With hybrid DFT (HSE06), we obtain for ZnSeO₃ [Pnma] a calculated direct band gap of 5.39 eV and a calculated band gap with SOC of 5.17 eV.
With hybrid DFT (HSE06), we obtain for PdAlGe₂Ir₂Te₃ [P2₁/c] a calculated direct band gap of 0.97 eV.
Calculations on TiVO₄ [C2/m] with r²SCAN+U yield a calculated direct band gap of 1.03 eV.
With HSE06+D3, we obtain for Y2Bi4S9 [C2/m] a calculated direct band gap of 2.32 eV, a calculated band gap with SOC of 1.53 eV, a density ρ of 5.85 g/cc and an energy above the convex hull of competing phases of 74 meV atom⁻¹.
Calculations on Bi4Ge5OsO18 [P1] with r²SCANh yield a calculated direct band gap of 2.20 eV and a density ρ of 6.74 g/cc.
As measured, Cu2GeSe3 (Imm2) has a band gap of 0.8 eV (thermal gap) and a density of 5.57 g/cm³. Calculations on orthorhombic Cu₂GeSe₃ with hybrid DFT (HSE06) yield a calculated direct band gap of 0.15 eV, a density ρ of 5.53 g/cc and an energy above the convex hull of competing phases of -14 meV atom⁻¹.
Calculations on Hg(NH₂)Cl [Pmma] with vdW-DF3-opt2 yield a calculated direct band gap of 2.63 eV.
With HSE06+D3, we obtain for Ge7Se12F4 [P-4] a calculated direct band gap of 2.64 eV, a calculated band gap with SOC of 2.47 eV, a density ρ of 4.68 g/cc and an energy above the convex hull of competing phases of 18 meV atom⁻¹.